- 4H-SiC, (B<sub>Si</sub> + Al<sub>Si</sub>) complex, 4H polytype, charge 0, on the Si site with 4 C at 1.88 to 1.89 Å and the Si site with 4 C at 1.89 to 1.90 Å: DFT-r2SCAN net Bader charge of one carbon atom located 0.9 Å from the centre of the defect -2.56 e, net Bader charge of one carbon atom located 2.3 Å from the centre of the defect -2.10 e, Si Bader charge (mean of 2 atoms, 2.5 Å from defect centre) 2.72 e, C Bader charge (mean of 2 atoms, 2.6 Å from defect centre) -2.76 e, C Bader charge (mean of 2 atoms, 2.8 Å from defect centre) -2.58 e, Si Bader charge (mean of 2 atoms, 2.8 Å from defect centre) 2.74 e
- Ni<sub>2</sub>Si (space group Pnma, #62), P<sub>i</sub>, most stable site, P takes a site of Si and pushes that atom out, P next to 9 Ni, host Ni/Si displaced off the lattice sites: DFT-r2SCAN minimum P-Ni distance 2.03 Å, P–vacancy distance (vacancy on the nearest ideal Si site) 0.54 Å, P displacement from the center of the nearest Ni vacancy 2.9 Å
- distorted cubic TaN(100) without adsorbates, surface Ta atom (bonded to 5 N, and to Cl and Ti of the adsorbate; 0.5 Å below the adsorbate-free surface's top heavy atom; one of 2 alike) beside intact adsorbed TiCl4, coverage 0.65 per nm²: RPBE ΔSCF on r2SCAN+rVV10 geometries (remark: its lab check passed, but had no case like this; the thin slab distorts; the surface is metastable, as it has a lower form; the slab is probably too thin, so it may be 0.4 eV off; its calibration, in a metal, may not carry over) E<sub>B</sub>(Ta 4f7/2) (E<sub>F</sub> = 0, calibrated to one experimental line) 23.76 eV
- amorphous In-Ga oxide (In:Ga = 1:1), Ga atom (with a share of the trapped electrons; neighbours O at 1.89, 1.93 and 1.96 Å; nearest metal In at 2.77 Å; 1.69 Å from the defect) at an O vacancy with one H 3.2 Å away (charge -1; as H on metal; the missing O was bonded to 3 In and 1 Ga; the metals nearest to the vacant site are Ga at 1.7 Å, In at 1.8 Å, In at 2.5 Å, Ga at 3.6 Å and Ga at 3.7 Å): LAK ΔSCF on r2SCAN geometries (remark: not checked against measurements; a learned potential made the glass; metals trap two of the electrons, and in HSE06 such forms are almost never as stable as charge +1; without the cell's charged background, about 0.2 eV higher per unit of positive charge) XPS chemical shift ΔE<sub>b</sub> of the Ga 2p level relative to its mean in the defect-free film -0.48 eV